formula & symmetry & method & result \\
\hline
CaZn4 & I4/mmm & r2SCAN & calcium 3d density of states at the Fermi energy per eV per calcium atom 0.44; zinc 3d density of states at the Fermi energy per eV per zinc atom 0.006 \\
Zr$_{6}$RhZn$_{5}$ & #71 & r2SCAN & zirconium 4d density of states at the Fermi energy per eV per zirconium atom 0.82; rhodium 4d density of states at the Fermi energy per eV per rhodium atom 1.23; zinc 3d density of states at the Fermi energy per eV per zinc atom 0.010 \\
Ba$_{8}$Rh$_{3}$Ag$_{2}$ & #12 & r2SCAN & barium 5d density of states at the Fermi energy per eV per barium atom 0.52; rhodium 4d density of states at the Fermi energy per eV per rhodium atom 0.13; silver 4d density of states at the Fermi energy per eV per silver atom 0.009 \\
Ho$_{5}$NiPb$_{3}$ & #193 & r2SCAN & holmium 5d density of states at the Fermi energy per eV per holmium atom 0.98; nickel 3d density of states at the Fermi energy per eV per nickel atom 0.41; lead 6s density of states at the Fermi energy per eV per lead atom 0.017; lead 6p density of states at the Fermi energy per eV per lead atom 0.21 \\